compound, system, method, remark, result
Al(CH2CHCH2)(CH3)* → Al(CH3)* + CH2CHCH2* on Al-terminated NiAl(100), -, r2SCAN+rVV10//rev-vdW-DF2, this method puts whole depositions too far uphill, reaction energy with each species adsorbed separately -1.19 eV
non-crystalline TiSi2O6, "reaction Ti-O + NH3 → Ti-NH2 + H-O of one molecule with one Ti-O bond, cleavage of one 1.82 Å bond chosen for a low-lying transition state, between an attacked Ti bonded to 6 O and a leaving O bonded to 1 Si and 1 Ti with a bond angle of 140°", rev-vdW-DF2 on r2SCAN+rVV10 geometries, the same calculation in r2SCAN+rVV10 missed its lab check on reaction energies; a learned potential made the glass; other bonds change too; the search is unsure in glasses with a metal; the attacked bond doesn't fully break, "energy change on reaction, starting from the free gas and the gas-free glass (negative when favoured) -0.32 eV"
"SiF4(ads) → SiF3(ads) + F(ads) on HfSi(210) (Si termination, b < c < a setting)", -, r2SCAN+rVV10//rev-vdW-DF2, not checked against measurements, reaction energy with each species adsorbed separately -0.84 eV
the reaction Hf(CpH)(NH2)Cl2* → Hf(CpH)(NH2)Cl* + Cl* on Hf/N-terminated HfN(100), -, rev-vdW-DF2, this method puts whole depositions too far uphill, reaction energy with each species adsorbed separately 0.08 eV
the reaction Al(CH3)2Cl* → Al(CH3)Cl* + CH3* on Al/Cu-terminated η2-CuAl(001) (axes b < c < a), -, rev-vdW-DF2, this method puts whole depositions too far uphill, reaction energy with each species adsorbed separately -0.12 eV
fluorinated (110) surface of rutile SnO2 carrying 4.7 F/nm² in terminal positions and 4.7 F/nm² in bridging positions, "etch step *SnF + *O + HF(g) + H2O(g) → *SnF-F + *O-H + H2O(g), where F is shared with Sn and Sn (HF splitting its H-F bond over SnF and O, with H2O as the proton's relay), cell area 1.29 nm²", RPBE//r2SCAN+rVV10, not checked against measurements; other bonds change too; sensitive to the slab's thickness, "reaction energy from the separated reactants to the separated products, at the best site found 1.91 eV"
otherwise clean germanium (001)-(2×1) surface, "reaction SiH2Cl* → SiHCl* + H* (decomposition of an adsorbed fragment; the group's H moves to a surface Ge atom that is two bonds from its site, and its Si atom bonds to a surface Ge atom that is two bonds from its site) at the two atoms of one dimer (Ge-SiH2Cl and Sn-Cl), surface supercell of 2.56 nm²", RPBE//r2SCAN+rVV10, not checked against measurements; the reference surface relaxed to a lower form, reaction energy to the product at the most stable site found -0.02 eV
reaction CHCHCHC* + O* → CCHCHC* + OH* on the Ir(100) surface, -, optB88-vdW//rev-vdW-DF2, not checked against measurements, reaction energy with each species adsorbed separately -0.18 eV
Si(100)-(2×1):H with one H on each dimer atom, "etch step (*Si)2SiI2 + I(g) → (*Si)SiI3 + *Si• (I• breaking the Si-Si back bond; once the site has reacted with 1 HI), cell area 1.18 nm²", HSE06-D3(BJ)//r2SCAN+rVV10 with a CCSD(T) cluster correction, not checked against measurements; its electronic state is in doubt; without the halogen atom's spin-orbit coupling, ΔE_rxn (separated reactants → product) -0.60 eV
uncovered Ta(110) surface, "reaction MoCl4* → MoCl3* + Cl* (further dissociation; following MoCl5 → MoCl4* + Cl*; the grafted Mo is bonded to four Ta of the surface), surface supercell of 1.23 nm²", RPBE//r2SCAN+rVV10, not checked against measurements; other bonds change too; the starting surface has a lower form, E_rxn -0.40 eV
*CH3CNH → *CH2CNH + *H over Pt(111), -, optB88-vdW//rev-vdW-DF2, not checked against measurements, reaction energy with each species adsorbed separately 0.67 eV
reaction Zr(CH3O)(MeCp)2(CH3)* + H* → Zr(CH3O)(MeCp)2* + CH4* on Al-terminated D023-ZrAl3(110), -, optB88-vdW//rev-vdW-DF2, this method puts whole depositions too far uphill, reaction energy with each species adsorbed separately -0.81 eV
amorphous GeSe, "reaction Ge-Ge + CH3OH → Ge-OCH3 + H-Ge of one molecule with one Ge-Ge bond, mean over 3 typical bonds", r2SCAN on r2SCAN+rVV10 geometries, the same calculation in r2SCAN+rVV10 missed its lab check on reaction energies; a learned potential made the glass; many such bonds gave no path; at some sites the attacked bond doesn't fully break; at some sites it includes a lasting rearrangement of the glass, "energy change on reaction, starting from the free gas and the gas-free glass (negative when favoured) 1.53 eV"
HCHO* → CH2* + O* on acac-precovered Ru(0001) (2.5 acac/nm²), "1.59 nm² cell, acac: acetylacetonate", rev-vdW-DF2, not checked against measurements, reaction energy with each species adsorbed separately -0.95 eV
formation of SiN(CH3)2* and an adsorbed bromine atom from SiBrN(CH3)2* on silicon-terminated C49-type TiSi2(021) (Miller indices for a < c < b), -, r2SCAN+rVV10//rev-vdW-DF2, not checked against measurements, reaction energy with each species adsorbed separately -0.60 eV
the reaction cyclo[CH2CH2CHCHCH]* → CpH* + H* on Si/Ti-terminated Ti5Si3(0001), -, optB88-vdW//rev-vdW-DF2, not checked against measurements; the program warned about an electronic state, reaction energy with each species adsorbed separately -0.85 eV
a-Si3N4 with coverages of 4.3 nm⁻² for F and 4.3 nm⁻² for NH, "etch step (*N)2(*NH)SiF + HF(g) + NH3(g) → (*N)(*NH)SiF2 + *NH + NH3(g) (HF breaking the Si-N back bond (to *N), with NH3 as the proton's relay), cleavage of the 1.84 Å bond of the Si initially coordinated by F at 1.59 Å and N at 1.69, 1.80 and 1.84 Å, cell area 1.16 nm²", r2SCAN+rVV10, "not checked against measurements; its edge-sharing tetrahedra may be unusually reactive; one patch of a glass that a learned potential made; one site of one small amorphous model; the surface is metastable, as it has a lower form", energy of the separated products relative to the separated reactants -2.29 eV; adsorbed product complex energy with respect to the isolated reactants -2.79 eV; desorption energy of the gas-phase product 0.50 eV
fluorine-passivated wurtzite ZnO(10-10) with 11.9 fluorine atoms per nm², "ligand transfer F* + ZrCl4 → Cl* + ZrFCl3, which hands Cl to a top Zn atom (originally bonded to 4 F and 1 O), cell area 1.34 nm²", RPBE//r2SCAN+rVV10, "not checked against measurements; the surface is metastable, as it has a lower form", "net reaction energy including product desorption, relative to the separated reactants -0.62 eV; final-state energy before desorption, relative to the separated reactants 0.06 eV; E_des of the gaseous product -0.68 eV"
α-cristobalite SiO2(101) with 4.9 single Si-OH groups per nm², "reaction O-Zr(NEtMe)3* + O3 → O-Zr(NEtMe)2(NMeCHMe-OOOH)* (oxidant's insertion; following O-H* + Zr(NEtMe)4 → O-Zr(NEtMe)3* + HNEtMe; the grafted Zr is bonded to one O and one OH of the surface), surface supercell of 1.63 nm²", r2SCAN+rVV10, not checked against measurements, "reaction energy ΔE, separated reactants → product -2.41 eV"
non-crystalline InGaZnO4, "reaction Ga-O + H2O → Ga-OH + H-O of one molecule with one Ga-O bond, one representative site: d(Ga–O) = 1.84 Å, attacked Ga neighbors 4 O, leaving O neighbors 2 Ga + 1 Zn, ∠Ga–O–X = 115°, 122° from this bond", r2SCAN+rVV10, this method missed its lab check on reaction energies; a learned potential made the glass; other bonds change too; the search is unsure in glasses with a metal; the attacked bond doesn't fully break, "energy change on reaction, starting from the free gas and the gas-free glass (negative when favoured) 0.78 eV"
the reaction Ru(C6H6)(chd)* → Ru(C6H6)* + chd* on Al/Ru-terminated RuAl(110), "chd: 1,3-cyclohexadiene", optB88-vdW//rev-vdW-DF2, this method puts whole depositions too far uphill, reaction energy with each species adsorbed separately -2.43 eV
the reaction Si2H6* → 2 SiH3* on Si-terminated NbSi2(10-12) precovered with 16.3 F per nm², 1.53 nm² cell, optB88-vdW//rev-vdW-DF2, "not checked against measurements; the surface itself rearranges; it may split as it lands; the layer rearranges into a higher form than its reference, and a lower one may exist; the layer has a lower arrangement that the search missed; may include a further rebuilding of the surface", reaction energy with each species adsorbed separately 1.08 eV
"amorphous Si2N2O with 1.7 NH2, 3.4 OH and 3.4 NH per nm²", "etch step (*N)(*O)2Si(NH2) + HF(g) + H2O(g) → (*N)(*O)SiF(NH2) + *OH + H2O(g) (HF breaking the Si-O back bond, with H2O as the proton's relay), at the Si that starts bonded to O at 1.63, O at 1.64, N at 1.71 and N at 1.72 Å, whose 1.63 Å bond breaks, 1.18 nm² cell", RPBE//r2SCAN+rVV10, "not checked against measurements; its edge-sharing tetrahedra may be unusually reactive; one patch of a glass that a learned potential made; one site of one small amorphous model; the surface is metastable, as it has a lower form", energy of the separated products relative to the separated reactants 0.15 eV; adsorbed product complex energy with respect to the isolated reactants -0.22 eV
reaction Sc(acac)3* → Sc(CH3C(O)CHC(CH2)O)(acac)2* + H* on Sc/Si-terminated ScSi(010) (axes c < a < b), acac: acetylacetonate, rev-vdW-DF2, this method puts whole depositions too far uphill, reaction energy with each species adsorbed separately -0.34 eV
fluorinated α-phase Al2O3(0001) with 15.3 F per square nanometre, "ligand transfer F* + CH3COCl → Cl* + CH3COF, which hands Cl to a top Al atom (originally bonded to 3 O and 3 F), cell area 1.37 nm²", r2SCAN+rVV10, not checked against measurements; a surface atom is also pulled from its site, "final-state energy before desorption, relative to the separated reactants 2.15 eV"
splitting of surface-bound N2H4 into 2 surface-bound NH2 fragments on molybdenum(321) with a pre-existing chlorine coverage of 7.2 atoms per nm², A = 1.11 nm², optB88-vdW//rev-vdW-DF2, not checked against measurements, reaction energy with each species adsorbed separately -2.65 eV
uncovered AlN (10-10) crystal face, "etch step *NH2 + *NH → *N + NH3(g) (NH3 forming from NH2 and a neighbouring NH; once the site has reacted with 3 HBr), in-plane cell area of 0.93 nm²", HSE06-D3(BJ)//r2SCAN+rVV10, not checked against measurements; the initial surface may have a lower form, "reaction energy E_rxn with the separated products as the final state 4.50 eV; reaction energy, products adsorbed (before desorption) 2.87 eV"
Ge(100)-(2×1) surface with one OH and one H per dimer (all OH on the same side of the dimer row), "etch step (*Ge)2(*GeH)Ge(OH) + HBr(g) → (*Ge)2GeBr(OH) + *GeH2 (HBr breaking the Ge-Ge dimer bond), at the Ge that loses its 2.51 Å bond, starting from O at 1.80 Å and Ge at 2.44, 2.45, 2.51 Å, 1.28 nm² surface cell", RPBE//r2SCAN+rVV10, not checked against measurements, ΔE (separated reactants → product) -0.18 eV
the reaction SiH2I2* → SiH2I* + I* on Si-terminated Mo3Si(110) precovered with 3.7 N(CH3)2 per nm², 1.35 nm² cell, RPBE//rev-vdW-DF2, "not checked against measurements; the layer rearranges into a higher form than its reference, and a lower one may exist; the search may have missed a lower arrangement of the layer", reaction energy with each species adsorbed separately -0.81 eV
non-crystalline LaAlO3, "reaction Al-O + H2 → Al-H + H-O of one molecule with one Al-O bond, one bond selected for low product energy, r = 1.71 Å, CN(attacked Al) = 4 O, CN(leaving O) = 1 Al + 2 La, angles to the bond at the leaving atom 128° and 130°", r2SCAN+rVV10, this method missed its lab check on reaction energies; a learned potential made the glass; other bonds change too; the search is unsure in glasses with a metal; the molecule splits at another bond first; the attacked bond doesn't fully break, "energy change on reaction, starting from the free gas and the gas-free glass (negative when favoured) -0.04 eV"
reaction Al(CH3CH(CH2)CH3)3I* + Cu* → Al(CH3CH(CH2)CH3)2I* + Cu(CH3CH(CH2)CH3)* on Al/Cu-terminated θ-CuAl2(101), -, r2SCAN+rVV10//rev-vdW-DF2, this method puts whole depositions too far uphill; a bond is so stretched that an adsorbate may be little more than its pieces, reaction energy with each species adsorbed separately -0.55 eV
*ZnCl2 → *ZnCl + *Cl over W(110), -, rev-vdW-DF2, this method puts whole depositions too far uphill, reaction energy with each species adsorbed separately -0.85 eV